Computed values

HSE06 ΔSCF on r2SCAN+rVV10 geometries gives a surface Si atom (bonded to 3 Si, and to Mo of the adsorbate; level with the adsorbate-free surface's top heavy atom) beside the adsorbed product of the step Si-H* + MoO2Cl2 → Si-MoO2Cl* + HCl on hydrogen-terminated silicon (110) with one hydrogen atom on each outermost silicon atom (coverage 0.80 per nm²) (remark: its lab check passed, but had no case like this; the product may have lower forms) a core-level Si 2p3/2 binding energy (from the vacuum level of the adsorbate-free surface, calibrated to one measured line) of 104.08 eV and a core-level Si 2p3/2 binding-energy shift (relative to the substrate's own line) of 0.13 eV.